Calculated properties

crystal; symmetry; case; functional; hole mass (harmonic mean over directions) [m_e]; energy relative to the unstrained cell [meV/atom]; mean in-plane stress, positive in tension [GPa]
delafossite CuTaN2; R-3m; +1.6% biaxial strain in the (10-10) plane, other dimensions held; DFT-r2SCAN; 0.358; 10.51; 8.520